DFT results

We ran DFT (PBEsol) on Ta3NbSe3S3 in No. 6 and found that its bulk modulus B0 is 96 GPa.
When Mg3BN3 in No. 176 is calculated with PET-OMat-S (machine-learned potential), the bulk modulus B0 is 129 GPa.
We ran DFT (PBEsol) on IrNi5 in No. 38 and found that its bulk modulus B0 is 245 GPa.
We ran PET-OMat-S (machine-learned potential) on Mg4La5Al in P4/mmm and found that its bulk modulus B0 is 35 GPa.
When ScInAlN3 in No. 15 is calculated with DFT (PBEsol), the bulk modulus B0 is 209 GPa.
When La3GeN in No. 127 is calculated with DFT (PBEsol), the bulk modulus B0 is 78 GPa.
When Fe4Al3 in I4/mmm is calculated with MACE-MPA-0 (machine-learned potential), the bulk modulus B0 is 126 GPa.
When KTlSe2 in No. 140 is calculated with r2SCAN meta-GGA, the bulk modulus B0 is 22 GPa.
When Sc3PdGa5 in P-62m is calculated with HSE06 hybrid DFT, the bulk modulus B0 is 105 GPa.
We ran PET-OMat-S (machine-learned potential) on HfZrN2 in No. 187 and found that its bulk modulus B0 is 237 GPa.
When CdZn2STe2 in No. 21 is calculated with MACE-MPA-0 (machine-learned potential), the bulk modulus B0 is 53 GPa.
When CaPdAg in Imma is calculated with PET-OMat-S (machine-learned potential), the bulk modulus B0 is 74 GPa.